Simulation summary

rev-vdW-DF2 predicts that the band of the Hf-O stretch of O bonded to Hf and In (mixed with the motion of the slab's own bonds; one mode per cell) at the reacting site after the step Hf-O-H* + InMe3 → Hf-O-InMe2* + CH4 (earlier: HfCl4 binds at O-H and loses Cl as HCl, then H2O replaces the grafted group's Cl with OH, releasing HCl (three times)) on (101)-oriented alpha-cristobalite SiO2 with 4.9 Q3 Si-OH surface sites per nm² (1.6 nm² surface cell) (remark: the product may have lower forms) has a mean length of the bonds involved in the stretch of 1.951 Å.
rev-vdW-DF2 predicts that the band of the symmetric N-H stretch of hydrogen-bonded NH2 bonded to Si (mixed with the N-H stretch of weakly hydrogen-bonded NH bonded to two Si; one mode per cell) at the reacting site after the step N-H* + N-Hf(NH2)3* → (N)2Hf(NH2)2* + NH3 (earlier: HfCl4 binds at N-H and loses Cl as HCl, then NH3 replaces the grafted group's Cl with NH2, releasing HCl (three times)) on (0001)-oriented β-Si3N4 with 6.0 NH2 and 6.0 NH surface species per nm² (1.5 nm² surface cell) (remark: the product may have lower forms) has a mean length of the bonds involved in the stretch of 1.027 Å.
rev-vdW-DF2 predicts that the band of the O-H stretch of OH bonded to Ga (one mode per cell) at the reacting site before the step O-H* + O-SiMe2(NMe2)* → (O)2SiMe2* + HNMe2 (earlier: SiMe2(NMe2)2 binds at O-H and loses NMe2 as HNMe2) on a-InGaZnO4 (6.9 OH/nm²) (1.2 nm² surface cell) (remark: one small patch, and a learned potential made the glass) has a mean length of the bonds involved in the stretch of 0.974 Å.
r2SCAN+rVV10 predicts that the band of the symmetric Si-Cl stretch of Cl bonded to Si (one mode per cell) at the reacting site after the step SiCl2(g) → SiCl2* (at neighbouring atoms of two dimers in one row (bare Ge and bare Ge)) on bare silicon (001) surface with a 2×1 reconstruction (2.4 nm² surface cell) (remark: the product may have lower forms) has a mean length of the bonds involved in the stretch of 2.064 Å and a Cartesian IFC between the bonded atoms in the bond direction of 13.6 eV/Å².
rev-vdW-DF2 gives the band of the symmetric C-H stretch of CH3 bonded to three Mo (one mode per cell) at the reacting site after the step OMe* → O* + CH3* (earlier: OMe is adsorbed alone) on bare Mo(110) surface (1.1 nm² surface cell) (remark: the product may have lower forms) a mean length of the bonds involved in the stretch of 1.135 Å.